Simulation summary

formula, space group, system, theory, result
SrPd6Si4, "P-6m2, hexagonal", "neutral interstitial O atom (O(i)), 33-atom supercell", r²SCAN, maximum change in position of a host atom 0.259 Å
uranium trioxide (UO3), "P212121, orthorhombic", "(100) facet, t_film = 13.0 Å", HSE06, electron affinity 4.22 eV